thermal ALD of Pt on Pt(111) from Pt(CH3)2(cod), then O2, then H2, doses: 10 Pa for 2 s then 100 Pa for 10 s then 100 Pa for 10 s, with 5 s purges, cod: 1,5-cyclooctadiene; a mean-field microkinetic model on rev-vdW-DF2 (worse than guessing on published processes) (remark: this model missed its lab check; the precursor already loosens a ligand as it lands; the model has no sink for the precursor's carbon, so any that stays limits growth; no growth of Pt, with solid C favoured; that may be false, as this functional puts deposition too far uphill); net Pt growth per cycle (100 °C) 0.00 atoms/nm²